Computed values

antiperovskite Y3TlC / r²SCAN / plasma frequency ωp: 0.59 eV / rms electron group velocity at EF: 2.52 ×10⁵ m/s / resistivity–mean free path product (ρλ): 381 ×10⁻¹⁶ Ω m²
RbBe4P3 (P4/mmm) / r²SCAN / conduction-band density-of-states effective mass: 0.41 m₀ / Nc at 300 K: 6.7e+18 per cm³ / energy separation between the two lowest conduction bands: 1.22 eV / mh: 0.42 m₀ / m*_DOS,h: 1.8 m₀ / effective density of states at the valence band edge at 300 K: 6.3e+19 per cm³
Nb3SnC2 (P6_3/mmc) / r²SCAN (remark: metallic, and in good metals electrons carry most of the heat) / ratio of bulk modulus to shear modulus: 1.99 / P-wave velocity VP: 6.36 km s⁻¹ / S-wave velocity VS: 3.49 km s⁻¹ / average elastic wave velocity vm: 3.89 km s⁻¹ / θD: 477 K / minimum phonon thermal conductivity: 1.3 W m-1 K-1
Ca2AuAl (Amm2) / r²SCAN / bandwidth of hyperbolic dispersion: 0.00 eV / average imaginary part of the interband relative permittivity (800–2500 nm): 26
CoPS (Pca2_1) / r²SCAN / calculated direct gap Eg^dir: 1.82 eV
Ba2Au3In5 (Ibam) / r²SCAN / bulk resistivity times mean free path along the axis where the product is largest: 28.1 ×10⁻¹⁶ Ω m²
Y3Zn11 (Immm) / r²SCAN / plasma frequency ωp: 4.16 eV / rms electron group velocity at EF: 5.29 ×10⁵ m/s / resistivity–mean free path product (ρλ): 16.3 ×10⁻¹⁶ Ω m² / minimum plasma frequency: 3.48 eV / plasma frequency along the direction where it is highest: 5.12 eV / resistivity–mean free path product along the best axis: 11.7 ×10⁻¹⁶ Ω m²
Tl4VF7 (C2/m) / r2SCAN+U / shortest V–F bond length: 1.91 angstrom / shortest Tl–F bond length: 2.46 angstrom